{"formula": "Ba2Au2Sn", "sg": "C2/m", "xc": "PBEsol", "average DOS within approximately ±0.4 eV of the Fermi level [states/eV per atom]": 0.445}
{"formula": "ordered In4.5Ga0.5Sn", "sg": "P4/mmm", "case": "neutral Sn_In (site 2 of 4), simulation box of 24 atoms", "xc": "r2SCAN", "average DOS within approximately ±0.4 eV of the Fermi level [states/eV per atom]": 0.472}
{"formula": "Au4Ag", "sg": "C2/m", "xc": "BEEF-vdW", "average DOS within approximately ±0.4 eV of the Fermi level [states/eV per atom]": 0.268}
{"formula": "TiOBr (titanium(III) oxybromide)", "sg": "Pmmn", "case": "Se_Br, 1 in every 8 substituted", "xc": "HSE06+D3(BJ)", "remark": "doubtful: the cells may differ in a second way, such as a distortion that only some of them made, so their differences needn't come from the stated change", "average DOS within approximately ±0.4 eV of the Fermi level [states/eV per atom]": 0.173}
{"formula": "TaPtS2Se2", "sg": "P3m1", "case": "Nb_Ta, 1 in every 4 substituted", "xc": "vdW-DF3-opt2", "average DOS within approximately ±0.4 eV of the Fermi level [states/eV per atom]": 0.323}
{"formula": "VWCr2", "sg": "P4/mmm", "case": "Zr_W, 1 in every 8 substituted", "xc": "r2SCAN+SOC", "remark": "doubtful: the average over energy may be far from the value at the Fermi level itself, and can even change the other way", "average DOS within approximately ±0.4 eV of the Fermi level [states/eV per atom]": 0.694}
{"formula": "Nb2F5", "sg": "Im-3m", "case": "neutral Nb_i, simulation box of 42 atoms", "xc": "HSE06", "remark": "doubtful: the average over energy may be far from the value at the Fermi level itself, and can even change the other way", "average DOS within approximately ±0.4 eV of the Fermi level [states/eV per atom]": 0.086}
{"formula": "Ta2Nb2CN3", "sg": "Cm", "xc": "WC", "average DOS within approximately ±0.4 eV of the Fermi level [states/eV per atom]": 0.308}
{"formula": "Ta4VMoC4", "sg": "P-1", "case": "neutral v_Ta (site 1 of 2), simulation box of 30 atoms", "xc": "r2SCAN", "average DOS within approximately ±0.4 eV of the Fermi level [states/eV per atom]": 0.391}
{"formula": "YRu2GeP", "sg": "I4mm", "case": "Cu_Ru, 1 in every 10 substituted", "xc": "PBEsol", "average DOS within approximately ±0.4 eV of the Fermi level [states/eV per atom]": 0.444}
{"formula": "Sc2Co6B", "sg": "Fm-3m", "case": "neutral V_Sc, simulation box of 36 atoms", "xc": "r2SCAN+rVV10", "average DOS within approximately ±0.4 eV of the Fermi level [states/eV per atom]": 0.708, "spin polarization ratio near the Fermi energy [%]": -75.37, "total spin magnetic moment of the cell [Bohr magnetons]": 21.89, "largest local magnetic moment (spin contribution) [Bohr magnetons]": 1.294}
{"formula": "rocksalt zirconium(IV) carbide", "sg": "Fm-3m", "case": "Cd_Zr, 1 in every 16 substituted", "xc": "r2SCAN", "average DOS within approximately ±0.4 eV of the Fermi level [states/eV per atom]": 0.228}
{"formula": "TaMo4S10", "sg": "Cm", "case": "neutral S vacancy (site 5 of 10), 30-atom cell", "xc": "rev-vdW-DF2", "average DOS within approximately ±0.4 eV of the Fermi level [states/eV per atom]": 0.249}
{"formula": "Ti3C2N", "sg": "C2/m", "case": "Zr_Ti (site 2 of 2), 1 in every 15 substituted", "xc": "HISS+SOC", "average DOS within approximately ±0.4 eV of the Fermi level [states/eV per atom]": 0.184}
{"formula": "PdAuSn4", "sg": "P4/mmm", "case": "Cd_Sn, 25% Cd-doped", "xc": "OFR2", "average DOS within approximately ±0.4 eV of the Fermi level [states/eV per atom]": 0.359}
{"formula": "HfPt4Se10", "sg": "P-3m1", "xc": "r2SCAN+D3(BJ)-ATM", "average DOS within approximately ±0.4 eV of the Fermi level [states/eV per atom]": 0.161}
{"formula": "FeNi14Si", "sg": "P4/mmm", "case": "neutral C_i, simulation box of 32 atoms", "xc": "r2SCAN", "average DOS within approximately ±0.4 eV of the Fermi level [states/eV per atom]": 0.909, "spin polarization ratio near the Fermi energy [%]": -57.26, "total spin magnetic moment of the cell [Bohr magnetons]": 20.18, "largest local magnetic moment (spin contribution) [Bohr magnetons]": 3.128}
{"formula": "4H-metallic silver", "sg": "P63/mmc", "case": "Bi_Ag (site 1 of 2), 1 in every 48 substituted", "xc": "HSE06", "average DOS within approximately ±0.4 eV of the Fermi level [states/eV per atom]": 0.233}
{"formula": "Cr2FePt9", "sg": "P4/mmm", "case": "neutral Pt_Fe, simulation box of 48 atoms", "xc": "mBEEF", "average DOS within approximately ±0.4 eV of the Fermi level [states/eV per atom]": 0.999, "spin polarization ratio near the Fermi energy [%]": 33.69, "total spin magnetic moment of the cell [Bohr magnetons]": 38.44, "largest local magnetic moment (spin contribution) [Bohr magnetons]": 3.581}
{"formula": "ordered Hf0.5Ti0.5NbO4", "sg": "Pm", "xc": "r2SCAN+D3(BJ)", "average DOS within approximately ±0.4 eV of the Fermi level [states/eV per atom]": 0.220}
{"formula": "Y8BTe4S3", "sg": "R-3m", "case": "Se_S, 1 in every 6 substituted", "xc": "r2SCAN+SOC", "average DOS within approximately ±0.4 eV of the Fermi level [states/eV per atom]": 0.321}
{"formula": "YbFe2Ge2", "sg": "I4/mmm", "case": "Zn substituting for Ge, 1 in 10", "xc": "rVV10", "remark": "4f moments left out", "average DOS within approximately ±0.4 eV of the Fermi level [states/eV per atom]": 0.715, "spin polarization ratio near the Fermi energy [%]": -30.53, "total spin magnetic moment of the cell [Bohr magnetons]": 16.86, "largest local magnetic moment (spin contribution) [Bohr magnetons]": 1.918}
{"formula": "SrMgPdZn", "sg": "R3m", "xc": "rev-vdW-DF2", "average DOS within approximately ±0.4 eV of the Fermi level [states/eV per atom]": 0.492}
{"formula": "ZrPtSe2Te2", "sg": "P3m1", "case": "Cl_Se (next to 3 Zr), 1 in every 8 substituted", "xc": "mBEEF", "average DOS within approximately ±0.4 eV of the Fermi level [states/eV per atom]": 0.255}